## Pu2ScTl3Te6 in C2/m, no. 12
r2SCAN+rVV10 results
largest spin moment within a sphere: 4.98 μB

## orthorhombic VO(SO4)·5H2O
HSE results
calculated band gap: 4.88 eV